Simulation summary

1. amorphous InGaZnO4 of low density (4.75 g/cm³), O atom (bonded to 1 Ga and 3 Zn; 3.27 Å from the defect) at interstitial H (charge +1; as a hydroxyl; nearest metals Ga at 2.4 Å, Ga at 2.6 Å, Zn at 2.7 Å, Zn at 2.9 Å and In at 3.2 Å): LAK on r2SCAN geometries (remark: such values missed their lab check; a learned potential made the glass) quadrupole coupling C_Q of ¹⁷O -2.05 MHz